| Compound | Symmetry | Case | Method | Result |
|---|---|---|---|---|
| V<sub>12</sub>Pt<sub>3</sub>As | Pmmm, #47 | neutral antisite Pt on the vanadium sublattice (site 2 of 5), 32-atom cell | r2SCAN meta-GGA | average nearest-neighbor outward relaxation at the defect site 0.028 angstrom; largest displacement of a host atom 0.129 angstrom |
| Ti6Ru7Al16 | Fm-3m | neutral Ti vacancy, 29-atom cell | LAK | N(E) within ~0.4 eV of E<sub>F</sub> 0.511 states/eV per atom |
| BeCN<sub>2</sub> | I-4m2, #119 | - | DFT (PBEsol) | Hill shear modulus 35.98 GPa; Hill-averaged Young's modulus 98.31 GPa; elastic modulus C<sub>11</sub> 208.5 GPa; elastic modulus C<sub>12</sub> 9.06 GPa; elastic modulus C<sub>13</sub> 84.74 GPa |
| L12 Au<sub>3</sub>Cu | - | Hg substituting for Au, 16.7% Hg | DFT (PBEsol) | N(E) within ~0.4 eV of E<sub>F</sub> 0.292 states/eV per atom |
| Ti<sub>5</sub>In<sub>4</sub>Al | P4/mmm, #123 | - | DFT (PBEsol) | N(E) within ~0.2 eV of E<sub>F</sub> 0.871 states/eV per atom |
| Cd<sub>5</sub>Zn<sub>5</sub>S<sub>8</sub>Se<sub>2</sub> | Cm, #8 | Cl substituting for Se (site 2 of 2), 1 in 4 | r2SCAN meta-GGA | length of lattice vector a 29.24 angstrom; lattice constant b 3.972 angstrom; lattice constant c 8.050 angstrom; average of the 4 shortest interatomic distances from the doping site 2.679 angstrom; relative change in mean atomic volume 0.840 % |
| (11-20)-oriented UPt surface | R-3m, #166 | 8.5 Å film | DFT-LDA | N(E) within ~0.2 eV of E<sub>F</sub> 2.517 states/eV per atom; spin polarization ratio near the Fermi energy 14.81 %; maximum local spin moment 1.341 μB |
| Ta<sub>2</sub>Mo | C2/m, #12 | W substituting for Mo, 1 in 12 | HSE06 hybrid DFT | N(E) within ~0.4 eV of E<sub>F</sub> 0.674 states/eV per atom |
| MnCoGe | Pnma | (001) surface, 10.5 Å film | DFT (PBEsol) | avg. NN distance r<sub>NN</sub> 2.374 angstrom; slab thickness between the outermost nuclei 9.310 angstrom; closest atom–atom distance 2.256 angstrom |
| Sc<sub>2</sub>Rh<sub>4</sub>InAl | P4/mmm, #123 | - | HSE06 hybrid DFT | N(E) within ~0.4 eV of E<sub>F</sub> 0.167 states/eV per atom |
| B82-Zr<sub>2</sub>Al | P6<sub>3</sub>/mmc, #194 | - | rev-vdW-DF2 | N(E) within ~0.4 eV of E<sub>F</sub> 0.968 states/eV per atom; Hill shear modulus 53.63 GPa; Hill-averaged Young's modulus 137.4 GPa; elastic modulus C<sub>11</sub> 177.5 GPa; elastic modulus C<sub>12</sub> 88.09 GPa; elastic modulus C<sub>13</sub> 54.20 GPa |
| Ir2ZnGa | P4/mmm | (110) surface, 8.5 Å film | HSE06 hybrid DFT | E<sub>vac</sub> − E<sub>F</sub> 4.90 eV |
| β-Al<sub>2</sub>TiO<sub>5</sub> | - | Ru substituting for Ti, 16.7% Ru | GW (G0W0@r2SCAN) | calculated widest DOS gap near the Fermi level E<sub>F</sub> 2.222 eV; calculated energy gap between occupied and unoccupied states 2.222 eV |
| MgRuIrSn | F-43m, #216 | - | DFT (PBEsol) | lowest q = 0 optical phonon frequency ν<sub>opt</sub> (minus sign if imaginary) 149.8 cm-1 |
| (11-20)-oriented Sr<sub>2</sub>NiCu<sub>3</sub>Si<sub>2</sub> surface | P3m1, #156 | 8.1 Å film | WC | N(E) within ~0.2 eV of E<sub>F</sub> 0.489 states/eV per atom |
| Ti<sub>6</sub>CuTe<sub>2</sub> | - | slab cut parallel to the (10-10) plane, about 12 Å thick (on the ordered crystal's own axes), with V for the outermost Ti | DFT (PBEsol) | N(E) within ~0.2 eV of E<sub>F</sub> 0.844 states/eV per atom; spin polarization ratio near the Fermi energy 5.47 %; maximum local spin moment 1.734 μB |